Computed values

With r²SCAN, we obtain for the Si vacancy at the C core of the Lomer edge dislocation in SiC (space group F-43m) (Burgers vector 1/2⟨110⟩, line along ⟨110⟩, glide plane (001), core structure: 5/7 ring, one defect per 12.3 Å of line) (remark: this method missed its lab check in Si; the crystal between the cell's cores is strongly sheared; a neighbour fills the vacancy at the core or in the bulk) a segregation energy from the bulk (charge state +2) to the dislocation core (charge state +1), Fermi level at mid-gap, sign chosen so that positive means attraction of 2.89 eV, an Eb to the dislocation (q = +2, Eb > 0 attractive) of 2.01 eV and an Eb to the dislocation (q = +1, Eb > 0 attractive) of 3.06 eV.